Calculated properties

According to DFT (LDA), a (10-10)-oriented LiNa2Sn surface in P63/mmc, no. 194 (slab thickness = 8.7 Å) has a density of states within about 0.2 eV of the Fermi level of 0.961 states/eV per atom.

At the DFT-r2SCAN level, a (010)-oriented GeSiTi surface in C2/c, no. 15 (slab thickness = 8.3 Å) shows a density of states within about 0.2 eV of the Fermi level of 0.491 states/eV per atom.

At the DFT-PBE level, N4NbTi3 in I4/mmm, no. 139 shows a density of states within about 0.2 eV of the Fermi level of 0.447 states/eV per atom.

At the DFT (LDA) level, a (110)-oriented Al2IrRh surface in P4/mmm, no. 123 (slab thickness = 6.3 Å) shows a density of states within about 0.2 eV of the Fermi level of 0.470 states/eV per atom.

At the DFT-PBEsol level, a (100) film of IrTe2 (about 10 Å thick, with S for the outermost Te) shows a density of states within about 0.2 eV of the Fermi level of 0.660 states/eV per atom.

According to DFT (LDA), a (001)-oriented rock-salt GdN surface (slab thickness = 12.2 Å) (remark: doubtful) has a density of states within about 0.2 eV of the Fermi level of 0.033 states/eV per atom and a spin polarisation near the Fermi level of 51.01 %.

At the DFT-PBE level, a (100)-oriented AsCu2 surface in P4/nmm, no. 129 (slab thickness = 3.7 Å) shows a density of states within about 0.2 eV of the Fermi level of 0.780 states/eV per atom.

At the optB88-vdW level, the (001) surface of In3GaBi4 in I-42m (9.8 Å film) (remark: doubtful) shows a density of states within about 0.2 eV of the Fermi level of 0.188 states/eV per atom.

At the DFT-PBEsol level, a (11-20)-oriented PTi surface in P63/mmc, no. 194 (slab thickness = 5.2 Å) shows a density of states within about 0.2 eV of the Fermi level of 0.593 states/eV per atom.

According to DFT-PBE, CoIrRu in Imm2, no. 44 has a density of states within about 0.2 eV of the Fermi level of 1.146 states/eV per atom, a mean Fermi velocity of 3.772 10⁵ m/s, a spin polarisation near the Fermi level of -19.74 % and a largest spin moment on one atom of 0.926 μB.

At the WC level, a (010)-oriented AlMn2SbY2 surface in Amm2, no. 38 (slab thickness = 7.9 Å) shows a density of states within about 0.2 eV of the Fermi level of 0.847 states/eV per atom, a spin polarisation near the Fermi level of -39.43 % and a largest spin moment on one atom of 3.258 μB.

At the DFT-r2SCAN level, a (11-20)-oriented HfTa surface in R-3m, no. 166 (slab thickness = 6.1 Å) shows a density of states within about 0.2 eV of the Fermi level of 1.152 states/eV per atom.

At the DFT-PBEsol level, a (11-20) film of Bi (about 9 Å thick, with In for the outermost Bi) shows a density of states within about 0.2 eV of the Fermi level of 0.695 states/eV per atom.

At the DFT-PBE level, a (110)-oriented Fe2NiRu surface in P4/mmm, no. 123 (slab thickness = 6.3 Å) shows a density of states within about 0.2 eV of the Fermi level of 1.441 states/eV per atom, a spin polarisation near the Fermi level of -11.77 % and a largest spin moment on one atom of 3.026 μB.

According to DFT-PBEsol, Ge3PtSr in I4mm, no. 107 has a density of states within about 0.2 eV of the Fermi level of 0.320 states/eV per atom.

According to DFT (LDA), a (100)-oriented B27 SiTi surface (slab thickness = 9.8 Å) has a density of states within about 0.2 eV of the Fermi level of 0.599 states/eV per atom.